DFT results

At the r2SCAN+rVV10 level, isolated sulfur adatom on an unsupported 2H-MoSe2 monolayer (remark: not checked against measurements) shows a binding energy of the free neutral atom to the sheet (positive if bound) of 1.76 eV.

According to HSE06 hybrid DFT, an interstitial atom of S sitting inside the free-standing Janus 2H-MoSSe monolayer (remark: the same atoms are lower as another defect; not checked against measurements) has a binding energy of the free neutral atom to the sheet (positive if bound) of -2.35 eV.

According to rev-vdW-DF2, S adatom on freestanding monolayer 1T-SnS2 (remark: not checked against measurements) has a binding energy of the free neutral atom to the sheet (positive if bound) of 2.41 eV.

According to r2SCAN+rVV10, an interstitial selenium atom inside an isolated WSe2 monolayer (2H polytype) with both in-plane lattice constants expanded by 4% (remark: the same atoms are lower as another defect; not checked against measurements) has a binding energy of the free neutral atom to the sheet (positive if bound) of -1.26 eV.

According to r2SCAN+rVV10, isolated ruthenium adatom on an unsupported 2H-MoS2 monolayer (remark: not checked against measurements) has a binding energy of the free neutral atom to the sheet (positive if bound) of 2.85 eV.

At the rev-vdW-DF2 level, intralayer Sn interstitial in free-standing monolayer 1T-SnSe2 (remark: depends on the cell's size; a carrier spreads over the cell; the same atoms are lower as another defect; not checked against measurements) shows a binding energy of the free neutral atom to the sheet (positive if bound) of 2.96 eV.

At the rev-vdW-DF2 level, isolated chlorine adatom on an unsupported 2H-MoTe2 monolayer (remark: not checked against measurements) shows a binding energy of the free neutral atom to the sheet (positive if bound) of 1.50 eV.

At the r2SCAN+rVV10 level, an adatom of F on free-standing monolayer 2H-WS2 (remark: not checked against measurements) shows a binding energy of the free neutral atom to the sheet (positive if bound) of 1.32 eV.

At the HSE06 hybrid DFT level, intralayer Ni interstitial in free-standing monolayer 1T-PtSe2 (remark: not checked against measurements) shows a binding energy of the free neutral atom to the sheet (positive if bound) of 1.86 eV.

At the HSE06 hybrid DFT level, an adatom of Cl on free-standing monolayer 1T-ZrS2 (remark: not checked against measurements) shows a binding energy of the free neutral atom to the sheet (positive if bound) of 0.64 eV.